Sb2S2Se (space group R-3m) by LDA => lowest optical phonon at the zone centre (negative if imaginary) 59.30 cm⁻¹
ZnCsSbCl6 (space group No. 149) by PET-OMat-S (machine-learned potential) => lowest optical phonon at the zone centre (negative if imaginary) 24.77 cm⁻¹
ScInS2 (space group R-3m) by MACE-MPA-0 (machine-learned potential) => lowest optical phonon at the zone centre (negative if imaginary) 44.18 cm⁻¹
indium nickel vanadium bromide InNiVBr6 (space group No. 149) by PBEsol (remark: not the ground state) => lowest optical phonon at the zone centre (negative if imaginary) 44.56 cm⁻¹
Hf-In-Zn compound HfInZn (space group No. 129) by PET-MAD-S 1.6 (machine-learned potential) => lowest optical phonon at the zone centre (negative if imaginary) 32.61 cm⁻¹
CsMgCuSe2 (space group Cmme) by r²SCAN (remark: doubtful: two programs disagree under PBEsol) => lowest optical phonon at the zone centre (negative if imaginary) -40.31 cm⁻¹
Ta-Mo-Pt compound TaMoPt2 (space group No. 65) by PBEsol => lowest optical phonon at the zone centre (negative if imaginary) 89.26 cm⁻¹, electron-phonon coupling constant λ 0.503, electrons' mean free path at 300 K 5.726 nm
strontium hafnium sulfide Sr2HfS4 (space group No. 55) by r²SCAN => lowest optical phonon at the zone centre (negative if imaginary) 19.54 cm⁻¹, mean electronic relative permittivity 5.389, long-wavelength refractive index (mean over directions) 2.321
La-Y-Pd-Zn compound LaYPdZn (space group No. 38) by MACE-MPA-0 (machine-learned potential) => lowest optical phonon at the zone centre (negative if imaginary) 72.87 cm⁻¹
Se (elemental selenium) (space group No. 154) by PET-OMat-S+D3(BJ) (machine-learned potential) (remark: doubtful: it relaxed to a cell whose proportions differ from the given one's by over 8%) => lowest optical phonon at the zone centre (negative if imaginary) -28.65 cm⁻¹
indium gallium aluminum phosphide InGa3Al3P7 (space group No. 160) by PET-OMAD-S (machine-learned potential) => lowest optical phonon at the zone centre (negative if imaginary) 39.23 cm⁻¹, mean lattice thermal conductivity at 300 K 25.79 W/(m K), lattice thermal conductivity across the c axis at 300 K 30.50 W/(m K), lattice thermal conductivity along the c axis at 300 K 16.36 W/(m K), mean lattice thermal conductivity at 300 K with a single isotope of each element 26.29 W/(m K)
V-W-Ru compound V2WRu (space group No. 225), under 3 GPa pressure by HSE06 => lowest optical phonon at the zone centre (negative if imaginary) 203.1 cm⁻¹
Pd-Al compound PdAl5 (space group No. 140) by PET-MAD-S 1.6 (machine-learned potential) => lowest optical phonon at the zone centre (negative if imaginary) 121.8 cm⁻¹
rubidium lithium thorium oxide Rb2Li2ThO4 (space group No. 12), (010) plane strained biaxially by +2.25%, remaining dimensions unchanged by r²SCAN => lowest optical phonon at the zone centre (negative if imaginary) 37.11 cm⁻¹, mean electronic relative permittivity 3.166, long-wavelength refractive index (mean over directions) 1.779
Zr3S3SeTe2 (space group No. 8), -3% equibiaxial strain in (001) by r2SCAN+D3(BJ) => lowest optical phonon at the zone centre (negative if imaginary) 45.62 cm⁻¹
AlScSe2O6F2 (space group No. 6) by r²SCAN => lowest optical phonon at the zone centre (negative if imaginary) -77.84 cm⁻¹, mean electronic relative permittivity 3.159, long-wavelength refractive index (mean over directions) 1.777
Ti4WCo3 (space group P4/mmm) by PBEsol => lowest optical phonon at the zone centre (negative if imaginary) 68.63 cm⁻¹
Nb-W-Al compound Nb2WAl (space group No. 225) by PBEsol => lowest optical phonon at the zone centre (negative if imaginary) 125.3 cm⁻¹
ZrS2 (zirconium disulphide) (space group No. 166) by PET-OMAD-S+D3(BJ) (machine-learned potential) => lowest optical phonon at the zone centre (negative if imaginary) 164.6 cm⁻¹
L10 CoPt (space group P4/mmm) by PBEsol => lowest optical phonon at the zone centre (negative if imaginary) 162.7 cm⁻¹
Nb-Ru-Co compound NbRuCo2 (space group No. 123), sheared by +3% between the [001] and [110] axes by HSE06 => lowest optical phonon at the zone centre (negative if imaginary) 174.9 cm⁻¹
Al3AsSb2 (space group No. 156), under 1 GPa pressure by PBEsol => lowest optical phonon at the zone centre (negative if imaginary) 42.92 cm⁻¹, mean lattice thermal conductivity at 300 K 26.52 W/(m K), lattice thermal conductivity across the c axis at 300 K 28.10 W/(m K), lattice thermal conductivity along the c axis at 300 K 23.36 W/(m K), mean lattice thermal conductivity at 300 K with a single isotope of each element 26.90 W/(m K)
Co-Ni-Al compound Co3NiAl4 (space group No. 229) by MACE-MPA-0 (machine-learned potential) => lowest optical phonon at the zone centre (negative if imaginary) 151.8 cm⁻¹
cadmium tin oxide CdSn3O4 (space group No. 38), +2% equibiaxial strain in (001) by rVV10 => lowest optical phonon at the zone centre (negative if imaginary) 63.40 cm⁻¹